Simulation summary

1. TiSiO4 in Cmmm, #65: N12 (remark: doubtful) ⟨ε∞⟩ 5.684, n_avg (long-wavelength limit, mean over directions) 2.384
2. Y2AlSi2 in C2/m: r2SCAN+D3(BJ) DOS within ~0.4 eV of EF 0.422 states/eV per atom